Calculated properties

KMo3Te3 in P63/m | r2SCAN+rVV10 | theoretical energy band gap 0.00 eV
B₂Ta₂W in P4/mbm | DFT-r2SCAN | theoretical energy band gap 0.00 eV
Ag2Ti2P2S11 in Pnma | DFT-HSE06 | theoretical energy band gap 1.59 eV
GeH₃Rb in P2₁/m | DD-RSH-CAM with spin-orbit coupling | theoretical energy band gap 4.28 eV
InTh₃ in P4₁22 | DFT-r2SCAN | theoretical energy band gap 0.00 eV
B3N3H2 in Pm | HSE06+D3 | theoretical energy band gap 5.11 eV
BiLi₂O₆Sb in C2 | DFT-r2SCAN | theoretical energy band gap 2.13 eV
KWO2N in P4mm | r2SCAN+rVV10 | theoretical energy band gap 0.99 eV
Li₂N₄W₂Zn in P3m1 | DFT-HSE06 | theoretical energy band gap 0.58 eV
AgCd₃RbTe₄ in Cm | r2SCAN+rVV10 | theoretical energy band gap 1.01 eV
CsVTeO6 in C2 | DFT-HSE06 | theoretical energy band gap 2.55 eV
AgKTe in P6₃/mmc | DD-r2SCANH with spin-orbit coupling | theoretical energy band gap 1.60 eV